First-principles data

r2SCAN with HSE06 band edges gives In on the Nb site in rhombohedral LiNbO3 (#161) (remark: an unsure finite-size correction; the carriers may be the host's own; a charge may not be stable; the host's gap is unsure; the carriers probably lie mostly on the host's atoms) a (4+/3+) defect level above the top of the valence band of 0.82 eV and a (4+/3+) defect level below the bottom of the conduction band of 4.21 eV.

DFT (r2SCAN) gives an In atom (bonded to 6 O; 3.86 Å from the defect) at an O vacancy (charge 0; the missing O was bonded to 3 In; nearest metals In at 1.5 Å, In at 1.9 Å, In at 2.6 Å, In at 3.0 Å and In at 3.5 Å) in a-In–Ga–Zn–O with cation ratio In:Ga:Zn = 10:1:1 (remark: such values missed their lab check, which had only other elements; a learned potential made the glass) a ¹¹⁵In nuclear quadrupole coupling constant (C_Q) of -147 MHz and an electric field gradient asymmetry parameter of 0.76.

RPBE//r2SCAN+rVV10 gives the reaction Sr* + 2 F* + Hacac(g) → Sr vacancy + SrF(acac)(g) + HF(g) at a top Sr atom (originally bonded to 7 F) on (111) SrF2 (1.29 nm² cell) (remark: r2SCAN+rVV10 missed its lab check on which materials etch) an energy of the overall reaction per atom removed of 4.69 eV.

RPBE//r2SCAN+rVV10 gives the reaction aniline → NHPh* + H* (by N-H scission) on disordered RuO2 layer on Ru(0001), with 3.8 OH per nm² (a model of ruthenium's native oxide) (1.57 nm² cell) (remark: not checked against measurements; its electronic state is in doubt; one patch of a glass that a learned potential made) a ΔE_rxn (separated reactants → adsorbed products, surface annealed) of 0.61 eV.